indium gallium zinc oxide [No. 160], Ir replacing Ga (Ir(Ga)) / r2SCAN (remark: the spin is unsure) / local moment on the Ir atom (charge +2, in its PAW sphere) 2.19 μB / local moment on the Ir atom (charge +1, in its PAW sphere) 1.88 μB / local moment on the Ir atom (charge 0, in its PAW sphere) 1.35 μB / local moment on the Ir atom (charge -1, in its PAW sphere) 0.77 μB